First-principles data

| Compound | Space group | Case | Theory | Remark | ΔE_sub [eV] |
|---|---|---|---|---|---|
| double perovskite lanthanum zinc titanate | - | Sc_La, 1 in 8 | vdW-DF-cx | doubtful: it includes the strain energy of another functional's geometry | 1.08 |
| trigonal lithium metaniobate | - | Zn_Nb, 1 in 8 | r2SCAN-L | doubtful: it includes the strain energy of another functional's geometry | 10.59 |
| A15 Ta3Pt | - | Pd_Pt, 1 in 8 | DFT (r2SCAN) | - | 1.16 |
| Sn2Mo2S5Se3 | Cm | P_S (next to 3 Sn), 1 in 15 | PET-OMat-S+D3(BJ) (machine-learned potential) | - | 1.11 |
| Ag2ZnGeTe4 | I-42m | I_Te, 1 in 16 | DFT-LDA | doubtful: it includes the strain energy of another functional's geometry | -0.53 |
| TiRh3 | Pm-3m | Ga_Ti, 1 in 8 | DFT (PBEsol) | - | 1.30 |
| PbClBr | Pnma | Sn substituting for Pb, 1 in 8 | PET-OMat-S (machine-learned potential) | - | 0.46 |
| TaSi2 | P3212 | Pb substituting for Ta, 1 in 9 | optB86b-vdW | doubtful: it includes the strain energy of another functional's geometry | 5.97 |
| In5Ga2Te5Se2 | Cm | Bi substituting for In (site 4 of 5), 1 in 15 | DFT (PBEsol) | - | 0.35 |
| HgZn2S3 | P21 | Li substituting for Hg, 1 in 4 | hybrid DFT (HSE06) | doubtful: it includes the strain energy of another functional's geometry | -0.68 |
| MnB | I41/amd | V substituting for Mn, 1 in 16 | r2SCAN+rVV10 | doubtful: it includes the strain energy of another functional's geometry | -0.32 |
| AgZnGaS3 | Cm | P substituting for S (next to 1 Ag, 1 Ga and 2 Zn), 1 in 18 | DFT (PBEsol) | - | 1.76 |
| NaMoO2 | P-1 | Ta substituting for Mo (site 2 of 2), 1 in 8 | DFT (r2SCAN) | - | -0.98 |
| fcc nickel | - | Re_Ni, 1 in 27 | OFR2 | doubtful: it includes the strain energy of another functional's geometry | 0.28 |
| TiMo2Si2C5 | R3m | vanadium substitutional on titanium, 1 in 4 | hybrid DFT (HSE06) | - | 0.16 |
| Y2Sc5AlN8 | C2/m | C substituting for N (next to 4 Sc and 2 Y), 1 in 16 | MACE-MPA-0 (machine-learned potential) | - | 3.51 |
| Cu3Au-type TiIr3 | - | Mn_Ti, 1 in 8 | DFT (PBEsol) | - | 2.47 |
| MgCdSSe | Cm | Na substituting for Mg (next to 1 S and 3 Se), 1 in 8 | DFT (r2SCAN) | - | 2.30 |
| Cr2TiTa2C5 | R3m | Mn substituting for Ti, 1 in 4 | DFT (r2SCAN) | not the ground state | 2.91 |
| MgSc3Ni8 | Cm | Co_Ni (site 1 of 4), 1 in 24 | DFT (PBEsol) | - | 0.43 |
| Y4CuSeS2 | P2/m | Sc_Y (next to 2 Cu, 3 S and 1 Se), 1 in 16 | PET-OMat-S (machine-learned potential) | - | 0.39 |
| ZrNb3V8 | P3m1 | Fe_V (site 2 of 4), 1 in 24 | SevenNet-0 (machine-learned potential) | - | -0.69 |
| ZrIr2Pd | P4/mmm | Hf_Zr, 1 in 8 | r2SCAN+rVV10 | - | -0.18 |
| Ga2S2Te | I41md | As substituting for Te, 1 in 6 | DFT (PBEsol) | - | 1.34 |